DFT results

| crystal | space group | method | result |
|---|---|---|---|
| B2H6 | P21/c | r²SCAN+rVV10 | energy separation between the two highest valence bands 0.00 eV |
| orthorhombic ScZr14Ti | #38 | r2SCAN | volume 23.1 Å^3/atom |
| orthorhombic ZrTa2Mo | #71 | r2SCAN | bulk modulus 173 GPa |
| YNi4Ga8 | I4/mmm | r2SCAN | 4d-projected electron count per Y site in the occupied bands 2.4; barycentre of the filled part of the Y 4d band referenced to the Fermi energy -3.03 eV; 3d-projected electron count per Ni site in the occupied bands 8.9; barycentre of the filled part of the Ni 3d band referenced to the Fermi energy -2.22 eV; 4s-projected electron count per Ga site in the occupied bands 1.0; barycentre of the filled part of the Ga 4s band referenced to the Fermi energy -7.26 eV |
| Sc6Bi2Sb3Te | C2/m | r²SCAN+rVV10 | 5p-projected electron count per Te site in the occupied bands 4.7; barycentre of the filled part of the Te 5p band referenced to the Fermi energy -4.19 eV |
| tetragonal Ba2Mg4GaSn3 | #115 | r2SCAN | calculated density 4.65 g/cm^3 |
| trigonal InGaHfCl6 | #149 | r²SCAN+rVV10 | ⟨q_Bader⟩(In) 0.86 e; ⟨q_Bader⟩(Ga) 0.78 e; ⟨q_Bader⟩(Hf) 2.48 e; ⟨q_Bader⟩(Cl) -0.69 e |
| AgMnCrCl6 | P-31c | r²SCAN+U | NN Cr–Cl separation 2.37 Å; NN Mn–Cl separation 2.53 Å; NN Ag–Cl separation 2.76 Å |